According to r2SCAN+rVV10//rev-vdW-DF2, the reaction RuH2(PF3)4* + H* → RuH(PF3)4* + H2* on the Ru(0001) surface (remark: the same calculation in rev-vdW-DF2 missed its lab check; an adsorbed state has a lower form, perhaps behind a barrier; only an estimate, as no saddle converged; the top lies below the separated reactants or products) has an activation barrier from reactants adsorbed at infinite separation of -0.95 eV. According to optB88-vdW//rev-vdW-DF2, the reaction CH3OH* + F* → CH3O* + HF* on the Mo(110) surface (remark: the same calculation in rev-vdW-DF2 missed its lab check; a lower minimum lies just before the saddle) has an activation barrier from reactants adsorbed at infinite separation of 0.45 eV.